Q: What does r²SCAN+rVV10 with HSE06 band edges give for monolayer arsenene on ZrSiS (remark: this method failed a lab check: a barrier's change between two contacts, against spectra)?
A: The n-SBH is 1.243 eV and the p-SBH is 0.862 eV.

In experiments on Cu on SiC, the Schottky barrier for electrons is 1.3 eV (300 K, n-type; average where reported values spread).
Q: What does r²SCAN+rVV10 with HSE06 band edges give for copper(001) in contact with silicon carbide (11−20) (4H type)?
A: The n-SBH is 1.60 eV.

Q: What does r²SCAN+rVV10 with HSE06 band edges give for Fm-3m Ir(111) on P-6m2 InSe(0001) (remark: this method failed a lab check: a barrier's change between two metals on one substrate)?
A: The n-SBH is 0.11 eV and the p-SBH is 0.99 eV.

Q: What does r2SCAN give for the TiC(111)/4H-SiC(0001) interface (remark: the cell has a built-in field; an idealized interface; this method failed its lab check on Si and Ge)?
A: The Φ_Bn is 1.07 eV and the p-type Schottky barrier height is 1.53 eV.

Q: What does r²SCAN+rVV10 with HSE06 band edges give for Fm-3m Co2MnSi(111) on C2/c LaNbO4(22-1) (remark: this method failed a lab check: a barrier's change between two metals on one substrate)?
A: The n-SBH is 1.24 eV and the p-SBH is 4.02 eV.

Task: estimate the r²SCAN with HSE06 band edges result for Ho on 6H-SiC(000-1) (remark: this method failed its lab check; 4f levels left out).
Answer: n-SBH 1.92 eV and p-SBH 0.99 eV

Q: What does r²SCAN+rVV10 with HSE06 band edges give for Pm-3m TbMg(110) on P21/m V2O5(001) (remark: this method failed a lab check: a barrier's change between two metals on one substrate; 4f levels left out)?
A: The n-SBH is 0.24 eV and the p-SBH is 2.60 eV.

Q: What does r²SCAN+rVV10 with HSE06 band edges give for lead(001) in contact with silicon carbide (10−10) (4H type)?
A: The n-SBH is 1.67 eV.